DFT results

Compound	Symmetry	Case	Theory	Wavenumber of the lowest-lying optical phonon at the Brillouin zone centre (negative if imaginary) [cm^-1]
Ni5Ta	P-62m, no. 189	uniaxial [0001] strain of -3%	r2SCAN meta-GGA	148.4
AlTiSe	P4/nmm, no. 129	-	optPBE-vdW	108.0